Calculated properties

compound, space group, case, method, remark, result
ordered Sn0.75Si0.25Se2, "C2/m, monoclinic", -, DFT (LDA), -, formation energy -0.19 eV per atom
Fe5 Ni2 Pt1, "Pm, monoclinic", at p = 6 GPa, DFT-r2SCAN, -, net magnetization 1.97 μ_B/atom
Fe9PtPd2, P4/mmm, +0.5% biaxial strain in the (001) plane, DFT-PBEsol, -, volume per atom 12.5 A^3/atom
BeCd4Zn3Te8, Pm, -1% biaxial strain in the (100) plane, DFT (LDA), -, volume per atom 28.7 A^3/atom
Bi3 Sb1 Te6, -, "atomically thin sheet, uniaxial Δa/a_0 = +2.4%, with a the shortest lattice vector", RPBE, -, VBM depth below vacuum 5.23 eV
ordered Ge0.625Si0.375, "R3m, rhombohedral", -, PET-OMat-S (machine-learned potential), -, formation energy 0.02 eV per atom
Al1 N4 Sc2 Y1, "I4/mmm, tetragonal", -, DFT-PBEsol, without LO-TO splitting, highest-frequency Γ mode without LO–TO splitting 538 cm-1
orthorhombic Mo2C, -, -, DFT-PBEsol, -, volume per atom 12.2 A^3/atom
Cr4AlGeC2, P-6m2, -, PET-OMat-S (machine-learned potential), -, B_0 173 GPa
PdMg3, Pm-3m, -, DFT-PBE, -, DOS within ~0.2 eV of E_F 0.329 states/eV per atom; Fermi-surface average of v_F 9.884 10⁵ m/s; Hill shear modulus 28.89 GPa; Hill Young's modulus E_H 74.99 GPa; elastic constant C11 77.30 GPa; elastic constant C12 54.04 GPa
Hf1 Pb1 Se8 Ta2, "Cm, monoclinic", using the PbTiTa2Se8 cell parameters, DFT-r2SCAN, doubtful: the gap is so narrow that the bands may be crossed or inverted, calculated direct band gap 0.573 eV
FePtNi, Imm2, -, MACE-MPA-0 (machine-learned potential), -, B_0 215 GPa
Ge1 Mg1 S6 Y2, "P-6m2, hexagonal", -, PET-MAD-S 1.6 (machine-learned potential), -, formation energy -1.46 eV per atom
Au1 Bi1 Hg2, "F-43m, cubic", -, DFT-PBE, without LO-TO splitting, highest-frequency Γ mode without LO–TO splitting 62 cm-1
Ag1 Cu1 S2, "P2_1/c, monoclinic", under biaxial strain of +1.2% in the (001) plane, DFT-PBE, -, lattice constant a 5.644 angstrom; unit-cell edge length b 4.822 angstrom; lattice parameter c 6.042 angstrom; density 4.871 g/cm^3; mean nearest-neighbour distance 2.328 angstrom; d_min(Ag–first shell) 2.462 angstrom
Nb1 O5 Ta1, "Pmn2_1, orthorhombic", -, DFT-PBEsol, -, formation energy -2.81 eV per atom